zirconium triselenide [P2₁/m], uniaxial [001] strain of +1.6%
functional: HSE06+D3
computed band gap Eg: 1.2 eV
experimental value: unstrained ZrSe3 (ZrSe3 type, P21/m): optical gap 1.25 eV

HgSnSe [P21/m], on the lattice of HgGeSe
functional: r²SCAN
computed band gap Eg: 0.0 eV

antiperovskite Ca3SnO [Pm-3m], +0.75% biaxial strain in the (110) plane
functional: GW (G0W0@r²SCAN)
computed band gap Eg: 0.8 eV

sulphur [I4/mmm]
functional: sX-LDA
computed band gap Eg: 0.0 eV
experimental value: S (Fddd): band gap 2.65 eV (direct)

Ga2AlAs3 [F222]
functional: HSE
computed band gap Eg: 0.0 eV

CoCu4Al2 [I4mm]
functional: GGA-PBEsol
computed band gap Eg: 0.0 eV

K2Al2Se3S [Pm], on the lattice of Rb2Al2Se3S
functional: HSE
computed band gap Eg: 3.6 eV

Mn2CuPb [F-43m]
functional: PBEsol+DMFT
computed band gap Eg: 0.0 eV